Computed values

formula	space group	method	shear modulus [GPa]	E [GPa]	measured
monoclinic ZrLaGe₂	P2₁/m, No. 11	r2SCAN+rVV10	50	127	-
rocksalt AgI	-	r2SCAN+rVV10	13	36	AgI (wurtzite, P63mc): shear modulus 4.39 GPa (298 K, Hill average of measured single-crystal constants, ultrasonic pulse); AgI (β, P63mc): Young's modulus 12 GPa
monoclinic Ru₂Se₃S	P2₁, No. 4	r2SCAN+rVV10	110	270	-
tetragonal Ni₂UP₂	I4/mmm, No. 139	DFT (r2SCAN)	58	151	-
Bi4As3Se	Pm	r2SCAN+rVV10	17	45	-
CsCa2W2ReO12	C2/c	DFT (r2SCAN)	18	48	-
hexagonal W₃TiCsSi₈N₁₆	P6̄m2, No. 187	DFT (r2SCAN)	50	129	-
Sb3AsTe2	P-3m1	r2SCAN+rVV10	24	58	-